Simulation summary

With HSE06, we obtain for rhombohedral La3FeBi (R3m) ((0001) plane strained biaxially by +2%, remaining dimensions unchanged) a calculated band gap of 0.0 eV. Calculations on cubic IrPS (P2_13) with MS0 yield a calculated band gap of 2.4 eV.